Simulation summary

- L12 VIr₃ (111)/trigonal PtS₂ (0001): r2SCAN+rVV10 shortest interatomic distance across the interface 2.27 Å, dipole potential step across the interface 0.02 eV
- Ru (0001)/monolayer Bi₂Te₃ contact: r2SCAN+rVV10 (remark: the sheet didn't stay whole) unrelaxed W_sep 2.434 J m-2, interlayer distance 2.286 Å, work function Φ of the contact 5.214 eV, change in E_vac after adding the 2D layer -0.639 eV
- YPb₃ on a Ge (001) substrate: r2SCAN with HSE06 band edges (remark: this method failed its lab check) electron Schottky barrier 0.23 eV, hole Schottky barrier 0.42 eV
- orthorhombic KAuO₂ (010)/cubic InP (100) interface: r2SCAN+rVV10 with HSE06 band edges valence band offset ΔE_v (positive if lower in InP) -1.87 eV, conduction band offset ΔE_c (positive if lower in InP) -0.36 eV
- Sc₅Si₃ on a Si (001) substrate, with segregated Al: DFT (r2SCAN) energy per unit interface area 0.77 J m-2
- In0.25Al0.5625Ga0.1875As/AlAs on GaAs(001): HSE06 + SOC conduction band offset ΔE_c (positive if lower in In₀.₂₅Al₀.₅₆₂₅Ga₀.₁₈₇₅As) -0.165 eV, valence band offset ΔE_v (positive if lower in AlAs) 0.358 eV, calculated E_g(In₀.₂₅Al₀.₅₆₂₅Ga₀.₁₈₇₅As) 1.779 eV, calculated E_g(AlAs) 1.971 eV
- PdBi2 on AlGaN2(10-10): DFT (r2SCAN) energy per unit interface area 1.74 J m-2
- Zn(0001) on Na2O(110) (antifluorite structure): r2SCAN+rVV10 (remark: this method failed its lab check) separation work 1.06 J m-2, work of adhesion (capped at twice the metal surface energy) 1.06 J m-2, θ_c 34 deg
- a-Sc₀.₉Lu₀.₁O₁.₅/monolayer WS₂: dielectric-dependent PBE0 (remark: a learned potential made the glass; this method failed its lab check) calculated dielectric film band gap (E_g) 5.892 eV
- ScRh₃ on an O-terminated diamond (001) substrate: r2SCAN with HSE06 band edges (remark: this method failed its lab check) electron Schottky barrier 3.29 eV, hole Schottky barrier 2.01 eV
- tetragonal Zr₂Ni (101) contact on λ-LaBO₃ (101): r2SCAN+rVV10 with HSE06 band edges (remark: this method failed a lab check: a barrier's change between two metals on one substrate) electron Schottky barrier 1.84 eV, hole Schottky barrier 4.89 eV
- Pnma LaInO3(110) on P-3m1 MgAl2C2(0001): r2SCAN+rVV10 with HSE06 band edges valence band offset ΔE_v (positive if lower in MgAl₂C₂) -2.64 eV, conduction band offset ΔE_c (positive if lower in MgAl₂C₂) -0.82 eV
- P6/mmm YB2(10-10) on P63/mmc InGaO3(0001): r2SCAN+rVV10 with HSE06 band edges (remark: this method failed a lab check: a barrier's change between two metals on one substrate) electron Schottky barrier -0.43 eV, hole Schottky barrier 3.73 eV
- cubic GaSb (100)/chalcopyrite CuAlTe₂ (001) interface, coincidence cell 2: r2SCAN+rVV10 with dielectric-dependent hybrid r2SCAN band edges (remark: not checked against measurements) valence band offset ΔE_v (positive if lower in CuAlTe₂) 0.38 eV, conduction band offset ΔE_c (positive if lower in CuAlTe₂) -1.29 eV
- crystalline Ti₃ZrN₄ on top of a-Al₂O₃, interfacial oxygen 7 nm⁻²: r2SCAN with HSE06 band edges (remark: a learned potential made the glass; doubtful) hole Schottky barrier 2.85 eV
- tetragonal ZrH₂ (101)/layered LiNbO₂ (0001): r2SCAN+rVV10 shortest interatomic distance across the interface 1.92 Å, dipole potential step across the interface 2.25 eV
- PtS₂/InSe van der Waals heterostructure: r2SCAN+rVV10 with HSE06 band edges (remark: this method failed a lab check: barrier for holes) valence band offset ΔE_v (positive if lower in PtS₂) 0.407 eV
- ErBi on a β-Ga₂O₃ (2̄01) substrate: DFT (r2SCAN) energy per unit interface area -3.60 J m-2
- a-Sr₀.₇Tb₀.₃O₁.₁₅/4H-SiC: r2SCAN with hybrid band edges (remark: a learned potential made the glass; 4f levels left out) valence band offset (barrier for holes from 4H-SiC into Sr₀.₇Tb₀.₃O₁.₁₅) 1.896 eV
- Mg on 4H-SiC(000-1): r2SCAN with HSE06 band edges (remark: this method failed its lab check) electron Schottky barrier 1.09 eV, hole Schottky barrier 2.05 eV [experiment: Mg on SiC (6H): Schottky barrier for electrons = 0.3 eV ((0001) face, n-type, Si-face, as-deposited contact)]
- ZrB₁₂ on an AlGaN₂ (101̄0) substrate: DFT (r2SCAN) energy per unit interface area 1.82 J m-2
- NiAl(110) on SnO2(101) (rutile structure): r2SCAN+rVV10 with HSE06 band edges (remark: the interface didn't stay intact) electron Schottky barrier -0.25 eV
- hcp Lu (101̄0) contact on orthorhombic Ag₃PS₄ (110): r2SCAN+rVV10 with HSE06 band edges (remark: this method failed a lab check: a barrier's change between two metals on one substrate) electron Schottky barrier 1.04 eV, hole Schottky barrier 1.26 eV
- orthorhombic MgGeN₂ (100)/trigonal MgAl₂C₂ (101̄1) interface: r2SCAN+rVV10 with HSE06 band edges valence band offset ΔE_v (positive if lower in MgAl₂C₂) -1.10 eV, conduction band offset ΔE_c (positive if lower in MgAl₂C₂) 0.54 eV